DFT results

Task: estimate the LAK ΔSCF on r2SCAN geometries result for the O atom (of those within 4 Å) whose 1s level changes most at an O vacancy (charge +2) in a-InZnO (In:Zn = 1:1) (remark: not checked against measurements; a learned potential made the glass; some sites aren't minima in HSE06; some sites include a lasting rearrangement of the glass).
Answer: O 1s binding energy shift scatter (1σ, 32 sites) 0.40 eV

Task: estimate the HSE06 ΔSCF on r2SCAN geometries result for the O atom (of those within 4 Å) whose 1s level changes most at an O vacancy holding one H (charge +1) in a-GaZnO (Ga:Zn = 1:1) (remark: not checked against measurements; a learned potential made the glass; some sites include a lasting rearrangement of the glass).
Answer: O 1s binding energy shift scatter (1σ, 24 sites) 0.35 eV